At the r2SCAN level, H2O4TmY (space group Pm, No. 6) shows a formation energy of -2.90 eV/atom. According to r2SCAN+rVV10, Rb2Pb2S3 (space group C2/c) has a formation energy of -0.96 eV/atom. According to r2SCAN, GaLaPdZn2 (space group Imm2, No. 44) has a formation energy of -0.60 eV/atom. According to r2SCAN, Au4CaGaZn2 (space group R-3m, No. 166) has a formation energy of -0.36 eV/atom. At the r2SCAN level, Y2RuAuC (space group P4/mmm) shows a formation energy of -0.64 eV/atom. At the r2SCAN level, Ta4NiP (space group I422) shows a formation energy of -0.62 eV/atom. According to r2SCAN, Ir2RhTi (space group P4/mmm, No. 123) has a formation energy of -0.75 eV/atom. According to r2SCAN, NbPSi (space group P4/nmm, No. 129) has a formation energy of -0.72 eV/atom. According to r2SCAN+rVV10, C7H5ClN4O (space group P21/c) has a formation energy of 0.08 eV/atom. At the r2SCAN+rVV10 level, C12H12N2O2S2 (space group P21/c, No. 14) shows a formation energy of -0.03 eV/atom. At the r2SCAN level, AlMg3Pd4 (space group I4/mmm, No. 139) shows a formation energy of -0.78 eV/atom. According to r2SCAN+rVV10, Br4I2Rb2Ta (space group Fmmm, No. 69) has a formation energy of -1.36 eV/atom. According to r2SCAN+rVV10, SrCuTe2Se4 (space group I-42m) has a formation energy of -0.58 eV/atom. At the r2SCAN level, NbZnZr6 (space group Fmmm, No. 69) shows a formation energy of 0.04 eV/atom. At the r2SCAN level, H2OSrV (space group I4/mcm, No. 140) shows a formation energy of -1.40 eV/atom. At the r2SCAN+U level, cobalt(III) oxide (Co2O3) (space group Pbca, No. 61) shows a formation energy of -1.16 eV/atom. According to r2SCAN, In2SSc2 (space group R-3m, No. 166) has a formation energy of -1.03 eV/atom. At the r2SCAN level, CdCl2F2Tl2 (space group I4/mmm, No. 139) shows a formation energy of -1.75 eV/atom. At the r2SCAN level, AuNiPt2 (space group P4mm, No. 99) shows a formation energy of -0.01 eV/atom. According to r2SCAN+rVV10, Cs3SnSb3 (space group Cm) has a formation energy of -0.52 eV/atom. According to r2SCAN+rVV10, Bi4PY5 (space group I4/m, No. 87) has a formation energy of -1.24 eV/atom. At the r2SCAN level, BaH6IrNa (space group F-43m, No. 216) shows a formation energy of -0.62 eV/atom. According to r2SCAN, Cr2FeGaN (space group P4/mmm, No. 123) has a formation energy of -0.23 eV/atom. According to r2SCAN, AuGa2Sr2 (space group C2/m, No. 12) has a formation energy of -0.61 eV/atom. At the r2SCAN+rVV10 level, C7H7ClN4 (space group P21/c) shows a formation energy of 0.01 eV/atom. At the r2SCAN level, Al6Fe5Ni (space group Cmmm, No. 65) shows a formation energy of -0.28 eV/atom. At the r2SCAN+U level, potassium hypochromate (K3CrO4) (space group Fmm2, No. 42) shows a formation energy of -1.96 eV/atom. At the r2SCAN level, barium bismuth niobate (BaBi2Nb2O9) (space group Cmc21, No. 36) shows a formation energy of -2.47 eV/atom. According to r2SCAN, Sr2NiRhIn4 (space group Amm2) has a formation energy of -0.51 eV/atom. According to r2SCAN+rVV10, Ag3Br2Cl6Nb (space group C2/m, No. 12) has a formation energy of -1.02 eV/atom. At the r2SCAN+rVV10 level, C12H24N3O12Sm (space group R3, No. 146) shows a formation energy of -0.80 eV/atom. At the r2SCAN+rVV10 level, RbIn2UBr8 (space group P2/m) shows a formation energy of -1.26 eV/atom.